First-principles data

Crystal & Space group & Case & Method & Remark & Result \\
\hline
the aqueous cleavage of the Si-N bond of SiF3-N(SiH3)2 (a cluster model of silicon nitride) by HF2⁻ & - & 3 further explicit waters, etchant at 1 mol/L, associative path & DLPNO-CCSD(T)/CBS//B3LYP-D4 plus ωB97M-V/SMD solvation & this method missed its lab check; the change with temperature is unreliable; ωB97M-V's Si-N barriers are far below those from measured etch rates & log₁₀(k$_{TST}$/s⁻¹) per bond (80 °C, [etchant] = 1 M) 6.8 \\
production of SiH$_3$⁻ plus SnH$_3$ by dissociative attachment of a free electron to vapor-phase SnH$_3$(SiH$_3$) & - & - & ωB97M-V//ωB97X-D3(BJ) & not checked against measurements & 0 K thermochemical threshold energy 1.40 eV \\
GaInO$_4$Zn & R3m & Ti incorporated on the In sublattice (Ti$_{\mathrm{In}}$), orientationally averaged, ordered configuration, +1 charge state, without scattering by free carriers & HSE06 (partly with r²SCAN force constants) + T-matrix and Boltzmann transport & the same calculation in r2SCAN missed its lab check on dopants that give free carriers; the defect's scattering is probably a little low; the change in the bonds probably reaches beyond the atoms calculated; the real, disordered material conducts heat much less well & lattice thermal conductivity κ$_L$ (300 K, 1e17 defects/cm³) 25.4 W/(m·K); κ$_{ph}$ (T = 300 K, n$_{def}$ = 1 × 10¹⁸ cm⁻³) 25.4 W/(m·K); phonon thermal conductivity at 300 K and a defect density of 1 × 10¹⁹ cm⁻³ 25.0 W/(m·K); lattice thermal conductivity at 300 K for a defect concentration of 1 × 10²⁰ cm⁻³ 22.4 W/(m·K); phonon thermal conductivity at 300 K and a defect density of 1 × 10²¹ cm⁻³ 15.3 W/(m·K) \\
Cu & Fm-3m & Si-S pair (Si on Cu's site and S on Cu's site), 108-site supercell, pair separation 5.24 Å, ideal site separation 5.05 Å, 1 common host neighbor & DFT (r2SCAN) & - & minimum S-Cu distance 2.44 Å; off-center displacement of S 0.15 Å \\
wurtzite BeO & - & Zn incorporated on the Be sublattice (Zn$_{\mathrm{Be}}$), neutral charge state & HSE06 (partly with r²SCAN force constants) + T-matrix & not checked against measurements & phonon-scattering resonance frequency f$_{res}$ 4.7 THz \\
iron–niobium neutral-atom pair in isolation & - & lowest state identified, negative values mean the niobium end is negative & scalar-relativistic r²SCAN & - & dipole moment at a separation of 1.2 Å 1.56 D; dipole moment at a separation of 1.3 Å 0.97 D; dipole moment at a separation of 1.4 Å 1.01 D; dipole moment at a separation of 1.5 Å 1.10 D; dipole moment at a separation of 1.6 Å 1.19 D; dipole moment at a separation of 1.8 Å 1.45 D \\
β-Si3N4(0001) with 6.0 NH2 and 6.0 NH per nm² & - & surface N atom (bonded to 2 Si, and to Hf of the adsorbate; 1.4 Å below the adsorbate-free surface's top heavy atom) beside the adsorbed product of the step N-HfCl(NH2)2* + NH3 → N-Hf(NH2)3* + HCl (earlier: HfCl4 binds at N-H and loses Cl as HCl, then NH3 replaces the grafted group's Cl with NH2, releasing HCl (twice)), coverage 0.67 per nm² & PBEsol ΔSCF on r²SCAN+rVV10 geometries & its lab check passed, but had no case like this; the product may have lower forms & binding energy E$_b$ of the nitrogen 1s level with respect to the vacuum level of the surface without adsorbates (calibrated to one measured line) 399.92 eV; binding energy offset of the nitrogen 1s photoemission peak from the substrate's own peak -0.63 eV \\
amorphous Ta$_2$O$_5$ with 4.7 OH per 100 Å² of surface & - & reaction O-H* + MoO2Cl2 → O-MoO2Cl* + HCl at a full inhibitor layer of ethanol (bound by EtOH + OH* → C2H5O* + H2O; 4.7 per nm²), less one molecule per cell,, 10 Pa gas pressure, 1.27 nm² cell & transition-state theory on HSE06-D3(BJ)//r²SCAN+rVV10 & not checked against measurements; from a constrained structure, not a true saddle; one patch of a glass that a learned potential made; the products lie above the transition state; the slab has a lower form; with estimated vibrations & base-10 logarithm of the unimolecular rate constant from the adsorbed state in s⁻¹ at 400 °C 9.2 \\
clean Mo(110) & - & inhibitor layer of (diethylamino)trimethylsilane (bound by SiMe3(NEt2) → C4H10N* + SiC3H9*), surface cell area 1.54 nm², 0.7 molecules nm⁻² & r²SCAN+rVV10 & - & mean N-Mo bond length to the surface 2.21 Å; mean charge of a molecule's largest adsorbed fragment from Bader analysis -0.58 e; dipole moment change per cell with respect to the uninhibited surface (positive end outward = positive) 0.86 e Å \\
corundum (Al$_2$O$_3$) & - & vacancy–H complex (V$_{\mathrm{O}}$–H$_{\mathrm{i}}$), defect charge -1, C1 point symmetry & DFT (r2SCAN) & - & shortest H–Al bond length at the defect 1.531 Å; net spin magnetic moment 0 μB \\
a (001) superlattice of perovskite SrTiO3 and LaAlO3 & - & 2 and 2 cation planes in turn, stress-free, space group P4bm, pseudocubic axes a ≤ b & DFT (PBEsol) & not checked against measurements; its symmetry isn't settled; omits the quantum motion that keeps real SrTiO3 non-polar & mean Ti polar displacement ⟨u$_a$⟩ 0.000 Å; average polar displacement of Ti along b 0.000 Å; mean polar off-centring of titanium along the c axis 0.084 Å; ionic polarisation using formal charges 4.5 μC/cm2 \\
ordered Sc$_{0.125}$Al$_{0.875}$N & Cm & Ni interstitial (Ni$_{\mathrm{i}}$), alloy with ordered site occupancies & DFT (r2SCAN) & - & QTAIM charge of the Ni atom with the defect in the +3 charge state 0.86 e; QTAIM charge of the Ni atom with the defect in the +2 charge state 0.74 e; QTAIM charge of the Ni atom with the defect in the +1 charge state 0.29 e; QTAIM charge of the Ni atom with the defect in the 0 charge state -0.25 e; QTAIM charge of the Ni atom with the defect in the -1 charge state -0.94 e; QTAIM charge of the Ni atom with the defect in the -2 charge state -1.45 e \\
bare W(110) & - & reaction [C5H7O2]* + MoCp2H2 → H* + [C5H7O2]MoH(C5H5)2* (MoCp2H2 = bis(cyclopentadienyl)dihydridomolybdenum) at a full inhibitor layer of acetylacetone (enol) (bound by Hacac → C5H7O2* + ½ H2; 2.7 per nm²), 1.48 nm² cell, gas at 10 Pa & transition-state theory on rev-vdW-DF2//r²SCAN+rVV10 & not checked against measurements; from a constrained structure, not a true saddle; with estimated vibrations & base-10 logarithm of the unimolecular rate constant from the adsorbed state in s⁻¹ at 250 °C -41.0 \\
ZrO$_2$:Si (6.25 cat%) in the monoclinic P21/c phase & - & 0 GPa, Zr$_{30}$Si$_2$O$_{64}$ quasirandom supercell, single configuration & r²SCAN+rVV10 & not checked against measurements & mean electronic dielectric constant 4.75 \\
the aqueous cleavage of the Si-N bond of Si(OH)3-NH2 (a cluster model of silicon nitride) by water & - & 4 further explicit waters, in pure water, associative path & DLPNO-CCSD(T)/CBS//B3LYP-D4 plus ωB97M-V/SMD solvation & this method missed its lab check; in ωB97M-V/SMD it lies below a neighboring minimum, so is no barrier from that side & ΔG(TS2, 2 H transfers) vs. separated reactants at 25 °C 56.2 kJ mol⁻¹ \\
gaseous AlHMe2 & - & name: hydridodimethylaluminium (DMAH) & binary-encounter-Bethe (BEB) theory on Hartree-Fock orbitals with an ωB97M-V threshold & not checked against measurements & total electron impact ionisation cross-section at 12 eV 0.412 Å²; total electron impact ionisation cross-section at 15 eV 1.36 Å²; total electron impact ionisation cross-section at 20 eV 3.90 Å²; total electron impact ionisation cross-section at 30 eV 7.09 Å²; total electron impact ionisation cross-section at 50 eV 9.37 Å²; total electron impact ionisation cross-section at 70 eV 9.64 Å² \\
MgO & Fm-3m & N on O's site, charge 0, spin 1/2, about D3d symmetry, nucleus: O with 6 Mg at 2.08 to 2.11 Å, 3.01 Å from the atom with the most spin, mean of 6 alike & DD-PBE0 on HSE06 geometries & - & a$_{iso}$(¹⁷O) 1.70 MHz; anisotropic ¹⁷O hyperfine coupling constant b (A∥ = a + 2b) -0.11 MHz; quadrupolar coupling constant χ of oxygen-17 0.36 MHz; spin density integrated over the atom's Voronoi cell -0.002 electrons \\
α-cristobalite SiO$_2$(101) surface with 4.9 single silanol groups per nm² & - & band of the O-H stretch of hydrogen-bonded OH bonded to Si (the higher in wavenumber of 2 such; one mode per cell) at the reacting site after the step O-H* + SiPh(OMe)3 → O-SiPh(OMe)2* + MeOH, A$_{cell}$ = 1.6 nm² & rev-vdW-DF2 & such values missed their lab check in r2SCAN+rVV10; the product may have lower forms & harmonic frequency 3425 cm-1 \\
gaseous Zn(CF3)Cl & - & - & PBE0-D3(BJ) & - & dipole moment 0.34 D; E$_{HOMO}$ -9.30 eV; theoretical HOMO-LUMO energy gap 8.02 eV; zero-point correction 38.7 kJ mol⁻¹; S°(298 K) 344 J/(mol K); harmonic wavenumber of the strongest infrared band 1104 cm-1 \\
a-InGaZnO (In:Ga:Zn = 3:2:1) & - & In atom (neighbours O at 2.08, 2.09, 2.14, 2.15 and 2.46 Å; H at 2.02 Å; nearest metal In at 3.16 Å; 2.02 Å from the defect) at an O vacancy holding one H (charge 0; as H on metal; the missing O was bonded to 3 In; nearest metals In at 2.0 Å, In at 2.3 Å, In at 2.5 Å, In at 3.0 Å and In at 3.5 Å) & HSE06 on r²SCAN geometries & a learned potential made the glass; it may ionize in a larger cell; this form is never the stable one in HSE06 & integrated s spin density within the atom's PAW sphere 0.009 electrons; p-projected spin density integrated over the atomic PAW sphere 0.015 electrons; l = 2 spin population in the atom's PAW augmentation sphere 0.005 electrons \\
gas-phase dissociative ionization e⁻ + SiF3(dmae) → SiF2(dmae)⁺ + F + 2 e⁻ & - & dmae: 2-dimethylaminoethoxo & r²SCAN-D4//ωB97X-D3(BJ) & not checked against measurements & 0 K thermochemical threshold energy 11.62 eV \\
AbC AcB-stacked antiparallel bilayer SnS$_2$ & - & under +2% biaxial strain, stacking listed bottom to top, anions in uppercase & HSE06-D3(BJ) on r²SCAN+rVV10 geometries & not checked against measurements & electrostatic potential step Δφ across the slab (vacuum above minus below) 8.8 mV \\
HF/hydroxylated β-Ga$_2$O$_3$(010) (HF coverage 0.7 nm⁻², initial terminal OH 5.8 nm⁻², initial bridging OH 5.8 nm⁻²) & - & A = 1.37 nm² per surface cell & r²SCAN+rVV10 & - & mean Bader charge of added H bonded to 1 O 0.63 e; d(H-O), mean for added H bonded to 1 O 0.973 Å \\
reaction RhCp(CO)2* → RhCp(CO)* + CO* on Rh(211) & - & - & harmonic transition-state theory on RPBE//rev-vdW-DF2 & a lower path, on which other bonds change too, may exist; the barrier may be far too high, as the path may not begin at the reactant's lowest pose; it probably has a faster way to split & log10 of the reverse rate coefficient in s⁻¹ per surface site at 300 °C, for unit coverages of the reacting species 1.6; common logarithm of the reaction probability per molecule striking the surface from the gas at 300 °C 0.0 \\
gaseous PtOF2⁻ & - & doublet, anion of: difluorooxoplatinum & B2GP-PLYP-D3(BJ)//ωB97X-D3(BJ) & - & ΔE$_{el}$(doublet → quartet) 0.34 eV \\
hydroxyl-terminated bixbyite In$_2$O$_3$(111) with 3.4 bridging OH groups per square nanometer & - & band of the bend of OH bonded to three In (the lower in wavenumber of 2 such; 3 modes per cell) at the reacting site before the step O-H* + HfCl4 → O-HfCl3* + HCl, A$_{cell}$ = 1.8 nm² & rev-vdW-DF2 & such values missed their lab check in r2SCAN+rVV10 & harmonic band position averaged over modes with intensities as weights 564 cm-1 \\
cyclic CH(CH$_2$CH$_3$)CH$_2$CH$_2$CH$_2$CH$_2$CH$_2$ adsorbed on the Ru(10-11) surface & - & - & RPBE//rev-vdW-DF2 & the same calculation in rev-vdW-DF2 missed its lab check & binding energy to the surface (negative if bound) 0.37 eV; formation energy relative to CH$_4$(g) and H$_2$(g) 6.67 eV \\
a-SiC:H with 42 at.% H (modeled as Si$_{40}$C$_{44}$H$_{60}$) & - & reaction Si-H + NH3 → Si-NH2 + H2 of one molecule with one Si-H bond, at one 1.5 Å Si–H bond selected for a low product energy, attacked Si coordinated by 1 H and 3 C, leaving H by 1 Si & transition-state theory on r²SCAN+rVV10 & not checked against measurements; the glass is a bond-switching model; other bonds change too; may be several orders of magnitude too high; no tunnelling or back reaction & log10 of the reaction rate per bond in s⁻¹ at 25 °C, in equilibrium with the gas at 1 bar -23.6 \\
Si & - & C interstitial (C$_{\mathrm{i}}$), charge -1, spin 1/2, about Cs symmetry, nucleus: C with 3 Si at 1.76 to 1.81 Å, part of the defect, 1.76 Å from the atom with the most spin & PBEsol on HSE06 geometries & - & spin density integrated over the atom's Voronoi cell 0.010 electrons \\
gas-phase dissociation nBuSH⁻ (in loosely held pieces) → nBu + SH⁻ & - & parent molecule: 1-butanethiol & ωB97M-V//ωB97X-D3(BJ) & not checked against measurements; the ion is at best metastable & reaction energy for dissociation at 0 K 0.28 eV \\
non-crystalline HfO$_2$ with an areal fluorine density of 6.7 atoms nm⁻² & - & reaction MoF6 → MoF5* + F* (with one of the surface's O pulled off it and onto the Mo in the product's settled form), slab cell with a surface area of 1.19 nm² & optB88-vdW//r²SCAN+rVV10 & r2SCAN+rVV10 missed its lab check on barriers; includes a rearrangement of the surface; one patch of a glass that a learned potential made; the slab has a lower form & activation energy from the adsorbed state 0.04 eV \\
P21/c ZrO$_2$ & - & lattice-matched to the polar phase's (101) plane under -1% biaxial strain, in its own preferred orientation by energy & DFT (PBEsol) & not checked against measurements; the monoclinic phase is strongly distorted & ⟨ε^S⟩, static relative permittivity 33.7; static permittivity normal to the film (at fixed strain, with its long axis at about 45° to the film's normal, its twofold axis in the film's plane and the normal within its acute angle) 29.1; mean electronic dielectric constant 5.30; smallest principal component of the clamped static dielectric tensor 18.3; middle eigenvalue of the static dielectric tensor at fixed strain 28.2; highest principal static k value at fixed strain 54.6 \\